Task: estimate the HSE06 result for NbHf₃CN₂ [Imm2, No. 44].
Answer: density of electronic states g(E) within roughly 0.2 eV on either side of the Fermi level 0.304 states/eV per atom

Task: estimate the MS0 result for SnCe₃La₃Mg [P-4m2, No. 115] (remark: doubtful).
Answer: mean atomic volume 30.3 Å3/atom

Q: What does r²SCAN+D3(BJ) give for Zn replacing As in AsSBr [P2₁/m, No. 11] (on 1 of 8 sublattice sites)?
A: The lattice constant a is 6.202 Å, the b lattice parameter is 3.660 Å, the c is 6.554 Å, the average bond length at the dopant site (6 nearest neighbors) is 2.580 Å and the relative change in volume per atom is -2.907 %.

Task: estimate the PBEsol result for the (100) facet of CoRuCaAs₂ [I-4m2, No. 119] (slab thickness = 4.0 Å).
Answer: electron work function 4.54 eV